We ran r2SCAN+rVV10 on CeLaFe4 (space group F-43m, no. 216) (remark: doubtful) and found that its total magnetic moment per atom is 1.1 μ_B/atom.
We ran PBE on MoReTe4 (space group P-6m2, no. 187) (at 3 GPa) and found that its total magnetic moment per atom is 0.1 μ_B/atom.
We ran PW91 on TiPt (space group Pm-3m, no. 221) (on the lattice of HfPt) and found that its total magnetic moment per atom is 0.0 μ_B/atom.
When RbFeBr4 (space group P4/mmm, no. 123) is calculated with PBEsol, the total magnetic moment per atom is 0.0 μ_B/atom.
We ran PBE on Hf2FeRh5B2 (space group P4/mbm) and found that its total magnetic moment per atom is 0.4 μ_B/atom.
We ran r²SCAN on CuVTiO4 (space group C2/m, no. 12) and found that its total magnetic moment per atom is 0.0 μ_B/atom.
When Fe2CoNi (space group Fm-3m, no. 225) is calculated with rVV10, the total magnetic moment per atom is 1.9 μ_B/atom.
We ran PBE+U on LiNiF4 (space group Cmmm, no. 65) and found that its total magnetic moment per atom is 0.5 μ_B/atom.
When CoNiGe2 (space group Pmm2, no. 25) (on the lattice of CoNiSn2) is calculated with PBEsol, the total magnetic moment per atom is 0.2 μ_B/atom.
We ran LDA on MnFeNi6 (space group P4/mmm) and found that its total magnetic moment per atom is 1.1 μ_B/atom.
We ran HSE06 on EuGaO3 (space group C2/m, no. 12) (-0.8% uniaxial strain along [100]) and found that its total magnetic moment per atom is 1.2 μ_B/atom.
We ran PBE on Ca2LaRuO6 (space group R-3, no. 148) (on the lattice of Sr2LaRuO6) and found that its total magnetic moment per atom is 0.3 μ_B/atom.